Calculated properties

According to DLPNO-CCSD(T)/CBS//B3LYP-D4 plus ωB97M-V/SMD solvation, the aqueous cleavage of the Si-C bond of Si(OH)3-C≡CH (a cluster model of a low-k film, as made or after a plasma) by water (3 further explicit waters, in pure water, an alternative to the lowest path found, associative path) (remark: this method missed its lab check) has a Gibbs energy barrier at 25 °C (largest rise from the reactants or any minimum reached first) of 118.3 kJ/mol.
At the HSE06-D3(BJ)//r2SCAN+rVV10 level, the reaction B(C2H5)3(g) + H* → B(C2H5)2* + C2H6(g) (exchange with a surface group; the molecule's C atom bonds to the surface group's H atom, and the rest of the molecule stays on the surface) at a surface N adatom on H-covered GaN(0001)-2×2 with N adatoms (1.05 nm² cell) (remark: not checked against measurements) shows an adsorption energy before reaction (negative if bound) of -1.63 eV, a reaction energy (from the separated reactants to the separated products) of -1.50 eV, a reaction energy (from the separated reactants to the adsorbed products, before desorption) of -1.89 eV and a desorption energy of the gaseous product of 0.39 eV.
At the B2GP-PLYP-D3(BJ)//ωB97X-D3(BJ) level, dissociative electron capture by gaseous VO2F to give VOF⁻ and atomic oxygen (remark: not checked against measurements) shows a thermochemical threshold energy at 0 K of 4.70 eV.
At the transition-state theory on r2SCAN+rVV10 level, one H2O molecule in amorphous SiO2 of ordinary density, built by bond switching (at one cell's bottleneck, centred 2.47 Å from the nearest atom of the undisturbed glass, closest contact H to O 1.75 Å) (remark: not checked against measurements; the glass is a bond-switching model; a lower path may be missing; uncertain by an order of magnitude or more; a real film may be far more permeable) shows a log10 of the permeability in mol/(m s Pa) (that cell's, dilute gas, 200 °C) of -14.9, a log10 of the permeability in mol/(m s Pa) (that cell's, dilute gas, 400 °C) of -14.9 and a log10 of the permeability in mol/(m s Pa) (that cell's, dilute gas, 900 °C) of -14.7.
At the r2SCAN on r2SCAN+rVV10 geometries level, an unsupported (101) slab of rutile SnO2 (space group P42/mnm) containing 6 cation layers (with 1 × (O replaced by 2 F) on each face per 27 Å² cell) (remark: not checked against measurements) shows a surface energy (mean of both faces, relative to the crystal and free HF and H2O at 0 K) of 0.61 J/m2, an energy relative to the bulk rutile (P42/mnm) phase and free HF and H2O at 0 K of 173.1 meV per cation, an energy change from the bare film (per O replaced by 2 F, taking up HF and giving off H2O, negative if favorable) of -1.885 eV and a magnitude of the difference between its faces' vacuum levels of 0.00 eV.
According to scalar-relativistic CCSD(T), the isolated neutral H–Ta diatomic system (lowest electronic state found, head-on collision, by centre-of-mass energy) (remark: not checked against measurements) has a distance of closest approach (at 300 eV) of 0.3661 Å, a distance of closest approach (at 1000 eV) of 0.2215 Å and a distance of closest approach (at 3000 eV) of 0.128 Å.
According to r2SCAN+rVV10, a Si atom (in H9NSi3; bonded to 2 H and N, and to O of the surface) of reacted trisilylamine (rearranged) on bare MgO(100) (coverage 0.71 per nm²) (remark: other products may be lower) has a shortest bond length Si-H of 1.48 Å, a longest bond length Si-H of 1.51 Å, a bond length Si-N of 1.70 Å, a bond length Si-O (to the surface) of 1.68 Å and a height above the adsorbate-free surface's top heavy atom of 1.9 Å.
According to r²SCAN, an O atom (neighbours Ga at 1.89 Å (which has 5 O), Zn at 1.97 Å (4 O), In at 2.04 Å (5 O)) in a-InGaZnO4 at a low density of 4.75 g/cm³ (defect-free, quenched sample 7) (remark: not checked against measurements; a learned potential made the glass) has an initial-state O 1s binding-energy shift (relative to its element's mean in the defect-free film) of -0.33 eV.
According to ωB97M-V/SMD//B3LYP-D4, the aqueous cleavage of the Si-O bond of Si(OSiH3)3-OH (a cluster model of SiO2) by HF with H3PO4 (3 further explicit waters, etchant at 1 mol/L, its parts already together, associative path) (remark: this method missed its lab check) has an electronic energy of the third intermediate relative to the separated reactants (adduct) of -37.9 kJ/mol, an electronic energy of the fourth transition state relative to the separated reactants (Si-O breaks) of -34.5 kJ/mol and an electronic energy of the product complex relative to the separated reactants of -49.4 kJ/mol.
According to r2SCAN + dilute-defect thermodynamics with r2SCAN vibrations, Si_{Ca} in CaSi2 [R-3m] (remark: not checked against measurements) has a log10 of the equilibrium concentration per lattice site at 400 °C (stoichiometric crystal) of -12.5, a log10 of the equilibrium concentration per lattice site at 400 °C (0.2 at.% excess Ca) of -25.7 and a log10 of the equilibrium concentration per lattice site at 400 °C (0.2 at.% excess Si) of -5.8.
At the detailed balance with unit sticking on RPBE//rev-vdW-DF2 level, CH3C(O)NCH2(ads) on Ru(0001) (remark: the same calculation in rev-vdW-DF2 missed its lab check on binding energies) shows a log10 of the desorption rate constant in s⁻¹ (200 °C) of 3.4, a log10 of the desorption rate constant in s⁻¹ (300 °C) of 6.1 and a log10 of the desorption rate constant in s⁻¹ (400 °C) of 8.0.
According to ωB97M-V//ωB97X-D3(BJ), the gas-phase dissociative electron attachment e⁻ + SiHMe2 → SiMe2⁻ + H (remark: not checked against measurements) has a thermochemical threshold energy at 0 K of 2.35 eV.
According to rev-vdW-DF2//r2SCAN+rVV10, the etch step (*Si)SiI3 → *SiI + SiI2(g) (SiI2 leaving) on H-terminated Si(111) (one H per surface Si atom) (1.15 nm² cell) (remark: r2SCAN+rVV10 missed its lab check on desorption) has a reaction energy (to the separated products) of 1.40 eV.
According to harmonic transition-state theory on RPBE//rev-vdW-DF2, the N2H4* + F* → NH2NH* + HF* step on the (111) surface of Mo has a log10 of the backward rate constant in s⁻¹ (300 °C, per site at unit coverages) of 10.1.
According to vdW-DF2, CoCp(CO)2 adsorbed on bare Ti(0001) (coverage 0.84 per nm², intact) (remark: partly dissociated, with a bond stretched by over 18%) has a shortest bond from adsorbate Co to surface Ti of 2.49 Å.
According to ωB97X-D3(BJ), gaseous TiF4(C2H4) (name: (ethylene)tetrafluorotitanium) has a Hirshfeld charge on the Ti atom of 0.75 e, a least positive Hirshfeld charge on one F atom of -0.22 e, a most positive Hirshfeld charge on one F atom of -0.21 e and a Hirshfeld charge on the ethylene ligand of 0.11 e.
According to r²SCAN, the fcc Al(111) / 7 atomic planes of N-terminated rock-salt TaN(111) / fcc Al(111) junction (listed from the bottom up, matched at 16:13:16 surface cells, strained by up to 0.5%, each crystal's close-packed rows turned from the last one's by 14° then 14°, the two leads aligned) (remark: an idealized interface) has an interlayer spacing (between the lower Al and the TaN) of 1.85 Å, a shortest Al-N distance (between the lower Al and the TaN) of 1.85 Å and a shortest Al-Ta distance (between the lower Al and the TaN) of 3.27 Å.
According to PBEsol (partly with r2SCAN force constants) + T-matrix and Boltzmann transport, Li_{C} in 4H-SiC [P6_3mc] (4H polytype, quasi-cubic (k) C site, charge -1, Li relaxed off the site, like an interstitial beside a vacancy, no free-carrier scattering, 1e20 defects/cm³, averaged over directions) (remark: the same calculation in r2SCAN missed its lab check on dopants that give free carriers; the defect's scattering is probably a little low; from a small supercell, whose images affect the defect strongly) has a lattice thermal conductivity at 200 K of 309 W/(m K), a lattice thermal conductivity at 400 K of 132 W/(m K) and a lattice thermal conductivity at 600 K of 90.0 W/(m K).
According to r2SCAN+rVV10, the reaction Ru(dmbd)(CO)3 → Ru(dmbd)(CO)2* + CO (Ru(dmbd)(CO)3 = tricarbonyl(2,3-dimethylbutadiene)ruthenium) on β-Si3N4(0001) with 6.0 OH/nm² and 6.0 NH/nm² (1.50 nm² cell) (remark: this method missed its lab check on barriers; the slab has a lower form) has an activation barrier (from the adsorbed state) of 1.55 eV and a transition-state energy (relative to the separated reactants) of 0.86 eV.
At the PW6B95-D3(BJ)//ωB97X-D3(BJ) level, the insertion channel of the gas-phase SiF2 + TaF5 reaction leading to Ta(SiF3)F4 (remark: the same calculation in ωB97M-V missed its lab check on transition metals' reaction enthalpies) shows a reaction enthalpy at 298 K of -95.3 kJ/mol.
According to PBEsol on r2SCAN+rVV10 geometries, Nd-doped anatase TiO2 with 1 Nd on the Ti sublattice and 1 H at interstitial sites per 8 f.u. (lowest arrangement found, stress-free, space group P1, the ideal anatase cell's axes a ≤ b) (remark: not checked against measurements) has a mean Born effective charge of O along a of -3.03 e, a mean Born effective charge of O along b of -2.80 e, a mean Born effective charge of O along c of -2.66 e, a mean Born effective charge of H along a of 0.95 e, a mean Born effective charge of H along b of 0.30 e and a mean Born effective charge of H along c of 0.37 e.
According to rev-vdW-DF2, HCl on the mixed cobalt/silicon-terminated CoSi2 (110) surface (remark: this method missed its lab check on binding energies) has a harmonic free energy of adsorption at 10 Pa (200 °C) of 0.71 eV, a harmonic free energy of adsorption at 10 Pa (300 °C) of 0.90 eV and a harmonic free energy of adsorption at 10 Pa (400 °C) of 1.09 eV.
According to rev-vdW-DF2, an ordered monolayer of the phosphonic acid C12H11O3P (R-PO(OH)2 → RPO3H* + H*, R = biphenyl-4-yl, H* on a surface anion) on adsorbate-free Cu2O(111) (remark: not checked against measurements; a non-stoichiometric surface may be more stable; a small difference, which magnifies errors; at one density or more, not every molecule is bonded to the surface; at one density or more, protons moved, so the layer isn't quite the equation's product; at one density or more, includes a rearrangement of the surface) has a reaction energy per added molecule (on going from 3.23 to 4.84 per nm², negative if favourable) of -2.0 eV.
According to B2GP-PLYP-D3(BJ)//ωB97X-D3(BJ), gaseous PMe3 (name: trimethylphosphine) has a vertical ionization energy of 8.45 eV.
At the harmonic transition-state theory on optB88-vdW//rev-vdW-DF2 level, the bond-breaking step that turns adsorbed AlHF2 into adsorbed AlHF plus fluorine adatom on Al/Ir-terminated IrAl(110) (remark: the same calculation in rev-vdW-DF2 missed its lab check on barriers; the saddle has no imaginary mode on a rigid slab) shows a log10 of the reaction probability per collision from the gas (300 °C) of 0.0.
According to optB88-vdW//r2SCAN+rVV10, the reaction O-H* + Hf(MeCp)2Me(OMe) → O-Hf(MeCp)2(OMe)* + CH4 (Hf(MeCp)2Me(OMe) = methoxo(methyl)bis(methylcyclopentadienyl)hafnium) on a-MoO3 with 4.1 OH/nm² (Mo native oxide model) (1.46 nm² cell) (remark: not checked against measurements; one patch of a glass that a learned potential made) has a reaction energy (from the separated reactants to the separated products) of -2.72 eV and a reaction energy (from the separated reactants to the separated products, with the surface annealed) of -2.81 eV.
At the rev-vdW-DF2 level, solid Ru(C11H19Si)2 (C11H19Si has SMILES CC(C)(C)[Si](C)(C)[c-]1cccc1) (molecular crystal, space group Pbcn, 4 formula units per primitive cell, hypothetical packing copied from the Fe analogue) (remark: this method missed its lab check on differences between like compounds; this functional's sublimation energies depend on the pseudopotentials) shows a static sublimation energy (no vibrations) of 136.9 kJ/mol, a sublimation enthalpy at 298 K (estimated as the static energy minus 2RT) of 131.9 kJ/mol, an energy to separate the crystal into unrelaxed molecules of 139.4 kJ/mol and an energy change of a free molecule on relaxing from its shape in the crystal of -2.5 kJ/mol.
At the r2SCAN ΔSCF on HSE06 geometries level, a Si atom (bonded to 1 H at 1.50 Å, 1 O at 1.75 Å and 3 Si at 2.35 to 2.54 Å; bonded to the added H; 0.4 Å into the Si from the interface) at interstitial H (charge -1; 0.6 Å into the amorphous SiO2 from the interface) in a stack of SiO2-covered Si(111) (remark: atoms' shifts narrowly missed their lab check; one small model of the interface; the frozen core made Si's shifts 12% too large in test molecules) shows a core-level Si 2p binding-energy shift (relative to the mean line inside the Si without the defect) of 0.10 eV.
At the rev-vdW-DF2 level, the CO adlayer on the N-terminated ε-TaN(10-11) surface (1.12 nm² cell) (remark: the surface itself rearranges; at best metastable in rev-vdW-DF2; a forced packing, past saturation) shows a work function (15.2 per nm²) of 6.17 eV and a mean Bader charge per adsorbate (15.2 per nm²) of -0.25 e.
According to r2SCAN+rVV10, a gain peak (mostly the antisymmetric N-C stretch of CH3 bonded to N) in the infrared difference spectrum (after less before, reacting groups only, field normal to the surface, 20 cm-1 line width) of the step O-H* + Hf(NMe2)4 → O-Hf(NMe2)3* + HNMe2 on germanium (100)-(2×1) surface with one OH group and one hydrogen atom per dimer and the groups lined up on one side of the row (1.3 nm² cell) (remark: not checked against measurements; this method's intensities are noisy on Si and Ge, and weak ones by twofold or more; the product may have lower forms) has an infrared intensity gained (per cell, as that of one line of the same height) of 59 km/mol.
At the PBEsol + Landauer transport level, Mg at the Σ11 (113)[1-10] STGB in fcc Cu (substituting for Cu, 3.14 solute atoms per nm²) (remark: the same calculation in r2SCAN missed its lab check on pure metals' clean boundaries; may not be converged) shows a specific resistance added to the clean boundary's of 0.0284 fΩ m², a specific resistance of 0.0935 fΩ m², a mean electron reflection probability of 9.61 % and a Landauer conductance per area of 1.028 ×10¹⁵ S/m².
According to harmonic transition-state theory on optB88-vdW//rev-vdW-DF2, the CHCHC(CHC)CHCH* + O* → CHCHC(CHC)CHC* + OH* step on the (0001) surface of Co (remark: the same calculation in rev-vdW-DF2 missed its lab check on barriers) has a log10 of the forward rate constant in s⁻¹ (200 °C, per site at unit coverages) of 0.3, a log10 of the forward rate constant in s⁻¹ (300 °C, per site at unit coverages) of 2.6, a log10 of the forward rate constant in s⁻¹ (400 °C, per site at unit coverages) of 4.2 and a log10 of the backward rate constant in s⁻¹ (300 °C, per site at unit coverages) of 5.0.